Computed values

Task: estimate the HSE06 result for Ge in an interstitial position in Si (charge +1, spin 1/2, about C3v symmetry, nucleus: Si with 4 Si at 2.35 to 2.38 Å, 5.09 Å from the atom with the most spin) (remark: this charge is never the stable one; probably depends on the cell's size; rough, as it's sensitive to the k-mesh; the isotropic part lacks core polarization).
Answer: isotropic part of the ²⁹Si hyperfine tensor -24.9 MHz and b(²⁹Si) (A∥ = a + 2b) -3.43 MHz

Task: estimate the DD-PBE0 on HSE06 geometries result for a C-site vacancy in 4H-SiC (4H polytype, charge +1, spin 1/2, on the quasi-cubic site of C, about Cs symmetry, nucleus: Si with 3 C at 1.86 to 1.91 Å, 3.04 Å from the atom with the most spin) (remark: the isotropic part lacks core polarization).
Answer: isotropic part of the ²⁹Si hyperfine tensor -94.4 MHz and b(²⁹Si) (A∥ = a + 2b) -13.3 MHz

Q: What does HSE06 give for interstitial O paired with interstitial O in α-quartz SiO2 (charge 0, spin 1, about C1 symmetry, nucleus: Si with 4 O at 1.60 to 1.62 Å, 2.82 Å from the atom with the most spin) (remark: the isotropic part lacks core polarization)?
A: The isotropic part of the ²⁹Si hyperfine tensor is -0.52 MHz and the b(²⁹Si) (A∥ = a + 2b) is -0.49 MHz.

Task: estimate the HSE06 result for C replacing Si paired with P replacing Si in β-Si3N4 (charge 0, spin 1/2, about C1 symmetry, nucleus: Si with 4 N at 1.72 to 1.76 Å, 2.73 Å from the atom with the most spin) (remark: the isotropic part lacks core polarization).
Answer: isotropic part of the ²⁹Si hyperfine tensor -48.5 MHz and b(²⁹Si) (A∥ = a + 2b) -2.55 MHz